When the reaction Ta((CH3)3CN)(N(CH3)2)3(NH2)* → Ta((CH3)3CN)(N(CH3)2)3* + NH2* on N-terminated ε-TaN(10-11) is calculated with rev-vdW-DF2, the stretched Ta-N bond length in the TS geometry (bond breaking) is 3.40 angstrom, the absolute value of the transition-state imaginary frequency, frozen slab is 38 cm-1, the net QTAIM charge on the adsorbate in the transition state is -0.70 e and the ZPE(TS) − ZPE(reactant state) is -0.01 eV.